gas-phase reaction SiH3(NEt2) → SiH(NEt2) + H2; transition-state theory on ωB97M-V//PBE0-D3(BJ) (remark: not checked against measurements); log10 of the high-pressure-limit unimolecular rate constant k∞ in s⁻¹ at 200 °C: -14.7; log10 of the high-pressure-limit unimolecular rate constant k∞ in s⁻¹ at 300 °C: -9.8; log10 of the high-pressure-limit unimolecular rate constant k∞ in s⁻¹ at 400 °C: -6.3
OH-terminated amorphous SiO<sub>2</sub> (4.1 OH nm⁻²), reaction O-H* + HfCp2Cl2 → O-Hf(C5H5)2Cl* + HCl (HfCp2Cl2 = dichlorobis(cyclopentadienyl)hafnium) at a full inhibitor layer of acetic acid (bound by AcOH + OH* → C2H3O2* + H2O; 3.4 per nm²), 10 Pa gas pressure, 1.45 nm² cell; transition-state theory on rev-vdW-DF2//r²SCAN+rVV10 (remark: not checked against measurements; a spectator ligand has slipped on or left its metal; an unconfirmed saddle; one patch of a glass that a learned potential made; the slab has a lower form; with estimated vibrations); log10(k/s⁻¹) from the adsorbed state at 250 °C: -15.2
β-Si3N4(0001) with 6.0 NH2 and 6.0 NH per nm², surface N atom (bonded to H and Si, and to Ta of the adsorbate; donating an H bond to N; 0.1 Å above the adsorbate-free surface's top heavy atom) beside the adsorbed product of the step N-H* + Ta(NMe2)5 → N-Ta(NMe2)4* + HNMe2, coverage 0.67 per nm²; HSE06 ΔSCF on r²SCAN+rVV10 geometries (remark: its lab check passed, but had no case like this; the product may have lower forms); binding energy E<sub>b</sub> of the nitrogen 1s level with respect to the vacuum level of the surface without adsorbates (calibrated to one measured line): 401.11 eV; N 1s BE shift from the substrate signal: 0.67 eV
organosilicate glass (SiCOH) with one methyl group to three Si (modelled as Si30C10O55H30), one triplet O2 molecule, at one cell's bottleneck, in a ring of 11 Si and 11 O atoms, centred 1.31 Å from the nearest atom of the undisturbed glass, closest contact O to H 2.35 Å; rev-vdW-DF2 on r²SCAN+rVV10 geometries (remark: not checked against measurements; the glass is a bond-switching model; the search can miss sites where the gas takes an electron or reacts); E<sub>a</sub> for permeation (highest transition state on the easiest route through the glass vs. the free gas): 0.49 eV; diffusion barrier (highest point on the lowest-barrier path through the glass, relative to the lowest-energy site): 0.71 eV
freestanding (101)-oriented ZrO<sub>2</sub> thin film 8 cation layers thick, cut from the ferroelectric orthorhombic Pca2_1 phase, polar direction [001], 1×2 periodicity, adsorbed F⁻ (positive face) and F substituting for lattice O (negative face), each at 3 per 74 Å² cell; r²SCAN+rVV10 (remark: not checked against measurements); polar displacement in the middle of the film as a fraction of the bulk value, along the bulk displacement direction: 137 %; in-plane polar displacement of cations relative to anions at the film centre (magnitude): 0.252 Å; mid-slab polar offset of cations from anions in the direction of the positive surface: 0.309 Å
gaseous GeBrI3, name: bromotriiodogermane; binary-encounter-Bethe (BEB) theory on Hartree-Fock orbitals with an ωB97M-V threshold (remark: not checked against measurements); total electron ionization (EI) cross-section maximum: 21.7 Å²; position of the maximum in the electron ionisation cross-section: 56 eV
gas-phase ligand exchange Ni(CH2CHCH2)Cp + Zn(C2H5)2 → Ni(C2H5)Cp + Zn(CH2CHCH2)(C2H5); transition-state theory with Eckart tunneling on PBE0-D3(BJ)//ωB97X-D3(BJ) (remark: not checked against measurements); log₁₀[k<sub>∞</sub>(100 °C)/(cm³ molec⁻¹ s⁻¹)]: -22.4; log₁₀[k<sub>∞</sub>(200 °C)/(cm³ molec⁻¹ s⁻¹)]: -19.5; log₁₀[k<sub>∞</sub>(300 °C)/(cm³ molec⁻¹ s⁻¹)]: -17.8; log₁₀[k<sub>∞</sub>(400 °C)/(cm³ molec⁻¹ s⁻¹)]: -17.3
aqueous-phase scission of the silicon–nitrogen bond in Si(CH<sub>2</sub>SiH<sub>3</sub>)(OH)<sub>2</sub>-NHSiH<sub>3</sub> (a molecular model for SiCN) by the F⁻ ion, with 3 extra explicit water molecules and 1 M etchant, via an associative route; LC-ωPBE-D3(BJ)/SMD//B3LYP-D4 (remark: this method missed its lab check); ΔG of the reactant complex vs. separated reactants (25 °C): 26.2 kJ mol⁻¹; ΔG<sub>TS1</sub> relative to the sum of the isolated reactants (Si–F bond making, T = 25 °C): 57.5 kJ mol⁻¹; relative free energy ΔG of the adduct IM1 at 25 °C (separated reactants taken as zero): 50.4 kJ mol⁻¹; Gibbs free energy of the second transition state (H transfer) relative to the separated reactants at 25 °C: 85.6 kJ mol⁻¹; Gibbs free energy of the second intermediate (adduct) relative to the separated reactants at 25 °C: 73.5 kJ mol⁻¹; free energy of the product complex with respect to the isolated reactants at 25 °C: 17.2 kJ mol⁻¹
EtCp + O → cyclo[C(CH<sub>2</sub>CH<sub>3</sub>)CCHCHCH] + OH (all species adsorbed on Ru(10-15)); optB88-vdW//rev-vdW-DF2 (remark: the same calculation in rev-vdW-DF2 missed its lab check); activation barrier with respect to the separately adsorbed reactants: 1.56 eV
gas-phase dissociation InMe2Ph⁻ → InMePh + CH3⁻; ωB97M-V//ωB97X-D3(BJ) (remark: not checked against measurements); energy change on dissociation at 0 K: 3.18 eV
orthorhombic palladium antimonide (Pd<sub>2</sub>Sb) (space group Cmc2<sub>1</sub>, orthorhombic), r2SCAN cell and atomic positions, with b > c > a; r²SCAN + SOC + Boltzmann transport with a constant mean free path (remark: the same calculation in r2SCAN missed its lab check; a component's sign depends on the scattering that is assumed); ordinary R<sub>H</sub> at 295 K (H ∥ a, low-field limit, negative if electron-like): -11.9 ×10⁻¹⁰ m³/C; ordinary low-field Hall coefficient R<sub>H</sub> for B ∥ b at 295 K (negative for electrons): 5.59 ×10⁻¹⁰ m³/C; weak-field ordinary Hall constant at 295 K for a c-axis field (positive if hole-like): 0.910 ×10⁻¹⁰ m³/C; orientationally averaged weak-field ordinary Hall coefficient at 295 K: -1.78 ×10⁻¹⁰ m³/C
surface-fluorinated β-Ga<sub>2</sub>O<sub>3</sub>(010), 11.6 F nm⁻², ligand transfer F* + AlH(CH3)2 → H* + AlF(CH3)2, which hands H to a top Ga atom (originally bonded to 3 F and 2 O), 1.37 nm² supercell; r²SCAN+rVV10 (remark: this method missed its lab check on barriers; a lower path may exist; the surface is metastable, as it has a lower form); E(TS) − E(adsorbed state): 0.51 eV; relative energy of the transition state, with the separated reactants as zero: -2.34 eV; reverse barrier from the adsorbed products: 0.17 eV; E<sub>a</sub>,overall (largest rise from any state to a later one, incl. desorption): 1.80 eV